DFT results

Q: What does r2SCAN + harmonic transition-state theory give for a near-interface dangling-bond defect on a Si atom bonded to three O atoms, in SiO2 on (001) silicon (model 3) (3.6 Å into the amorphous SiO2 from interface 2, total charge 0, reaction: Si-H + HF → Si-F + H2) (remark: one path at one site in one model; more than one step, with one saddle converged; only H's modes are counted; no tunnelling; not checked against measurements)?
A: The KIE (k_H/k_D) of the forward reaction at 125 °C is 3.5, the KIE (k_H/k_D) of the forward reaction at 400 °C is 2.3, the H/D KIE for the reverse step at 125 °C is 1.6 and the H/D KIE for the reverse step at 400 °C is 1.8.